Formula & Symmetry & Case & Method & Remark & Result \\
\hline
AlAs (F-43m) at a substitutional Sn doping level of 3.4×10²⁰ cm⁻³ (Al-site dopant fraction x = 1.56%) & - & periodic array of neutral dopants, at the undoped r2SCAN lattice, no spin-orbit coupling & TASK on r2SCAN geometries & not checked against measurements; dopant states pin the Fermi level, so the carrier count is an estimate & band velocity relative to the undoped band's (corrected for the array's band folding, conduction band, at the level that 0.5 electrons per dopant would reach) 0.96; spectral weight kept by the unfolded band (conduction band, at the level that 0.5 electrons per dopant would reach) 87 %; share of the band on Sn (conduction band, at the level that 0.5 electrons per dopant would reach) 8.7 %; share of the band on the replaced atom before doping (conduction band, at the level that 0.5 electrons per dopant would reach) 0.8 % \\
Ge vacancy near the interface of a pseudomorphic Ge layer grown on Si(001) & - & 3.6 Å into the Ge from interface 1, at a site bonded to 4 Ge & HSE06 hybrid DFT & one site in one model; this method missed its lab check & E(0/-1) − E$_{V}$, with E$_{V}$ of Ge 0.07 eV; trap depth below the Ge conduction band, 0/-1 transition 0.38 eV; E(0/-1) − E$_{V}$, with E$_{V}$ of Si 1.03 eV; trap depth below the Si conduction band, 0/-1 transition 0.10 eV; E(-1/-2) − E$_{V}$, with E$_{V}$ of Ge 0.27 eV; trap depth below the Ge conduction band, -1/-2 transition 0.17 eV \\
pristine (111) facet of Pt & - & ordered monolayer of the phosphonic acid C6H7O3P (R-PO(OH)2 → RPO3H* + ½ H2, R = phenyl) & rev-vdW-DF2 & not checked against measurements; a small difference, which magnifies errors & ΔE per added molecule (3.75 → 4.28 molecules/nm², ΔE < 0 favorable) -0.9 eV \\
Si & Fd-3m & Mo on Si's site at the perfect 60° dislocation, Burgers vector 1/2⟨110⟩, line along ⟨110⟩, glide plane (111), core structure: glide set, with a 5/7 ring and its core atoms paired along the line, one defect per 15.4 Å of line & dielectric-dependent r2SCAN hybrid on r2SCAN geometries & the same calculation in r2SCAN missed its lab check & binding energy to the dislocation in charge state 0 (positive = attractive) 0.91 eV \\